{"compound": "WFeCoSi", "space_group": "F-43m, No. 216", "method": "hybrid DFT (HSE06)", "formation energy [eV/atom]": 0.0}
{"compound": "K2CdSnS4", "space_group": "C2", "system": "+1.6% uniaxial strain along [010], other dimensions held", "method": "SevenNet-l3i5 (machine-learned potential)", "energy relative to the unstrained cell [meV/atom]": 0.461, "uniaxial stress, positive in tension [GPa]": 0.307}
{"compound": "Ti₂Rh₄SiGe", "space_group": "Cmmm, No. 65", "system": "+0.75% biaxial strain in the (001) plane", "method": "HISS", "remark": "without LO-TO splitting", "highest zone-center phonon frequency [cm-1]": 378}
{"compound": "cubic caesium silver indium chloride", "method": "hybrid DFT (HSE06)", "calculated band gap [eV]": 2.6}
{"compound": "Ca₂N₂F", "space_group": "C2/c, No. 15", "method": "DFT (r2SCAN)", "mean distance from the Ca site to its 8 nearest neighbours [Å]": 2.543}
{"compound": "ordered Zr₀.₅Ti₀.₅Si", "space_group": "P2₁/m, No. 11", "method": "r²SCAN+SOC", "density of states within about 0.2 eV of the Fermi level [states/eV per atom]": 0.271}
{"compound": "InGa₂AlSb₄", "space_group": "Amm2, No. 38", "system": "-2% biaxial strain in the (100) plane", "method": "DFT (r2SCAN)", "remark": "without LO-TO splitting", "highest zone-center phonon frequency [cm-1]": 323}
{"compound": "ordered In₂.₅Ga₀.₅S₄", "space_group": "I-4, No. 82", "method": "DFT (LDA)", "density of states within about 0.4 eV of the Fermi level [states/eV per atom]": 0.257}